Calculated properties

According to r2SCAN+SOC, the KYTe₂ (10-10) surface in R-3m (12.8 Å slab) has a surface energy of 0.98 J/m².
At the r²SCAN level, the Rh₂AgZn₃ (010) surface in Cmmm (12.7 Å slab) shows a surface energy of 1.77 J/m².
At the HISS level, the beta-Nb₂C (11-20) surface (10.8 Å slab) (remark: doubtful: it includes the strain energy of another functional's geometry) shows a surface energy of 3.67 J/m².
At the rev-vdW-DF2 level, the (100) surface of Ta2Pd in Fmmm (12.7 Å film) (remark: doubtful: it includes the strain energy of another functional's geometry) shows a surface energy of 2.79 J/m².
At the vdW-DF3-opt1 level, the CoPt₂Al₄ (10-11) surface in R-3m (10.7 Å slab) (remark: doubtful: it includes the strain energy of another functional's geometry) shows a surface energy of 1.97 J/m².
According to r2SCAN+rVV10, the CaAg₂Ga (100) surface in Pnma (11.6 Å slab) (remark: doubtful: it includes the strain energy of another functional's geometry) has a surface energy of 1.11 J/m².
According to SevenNet-l3i5 (machine-learned potential), the K₂NaNbO₄ (100) surface in I-4 (11.4 Å slab) has a surface energy of 0.39 J/m².
According to HSE, the L12 NbRu₃ (311) surface (4.6 Å slab) (remark: doubtful: it includes the strain energy of another functional's geometry) has a surface energy of 2.93 J/m².